Simulation summary

Task: estimate the DD-PBE0 on HSE06 geometries result for a rhodium dopant on a zirconium site (Rh_Zr) in monoclinic zirconium oxide (P2_1/c) (charge 0, spin 1/2, about C1 symmetry, nucleus: O with 1 Rh at 1.96 Å and 2 Zr at 2.07 to 2.10 Å, 1.96 Å from the atom with the most spin).
Answer: ¹⁷O A_iso -0.10 MHz, ¹⁷O anisotropic hfi parameter (A∥ − a)/2 1.94 MHz, ¹⁷O nuclear quadrupole coupling e²Qq/h -6.49 MHz and net spin within the atom's Voronoi cell -0.016 electrons

Task: estimate the PBEsol on HSE06 geometries result for the complex formed by a copper interstitial and a lutetium dopant on a hafnium site (Cu_i–Lu_Hf) in monoclinic hafnium dioxide (P2_1/c) (charge +1, spin 1/2, about C1 symmetry, nucleus: O with 1 Cu at 1.90 Å, 2 Hf at 2.13 to 2.15 Å and 1 Lu at 2.28 Å, 1.9 Å from the atom with the most spin).
Answer: ¹⁷O A_iso -24.7 MHz, ¹⁷O anisotropic hfi parameter (A∥ − a)/2 -18.7 MHz, ¹⁷O nuclear quadrupole coupling e²Qq/h -4.15 MHz and net spin within the atom's Voronoi cell 0.112 electrons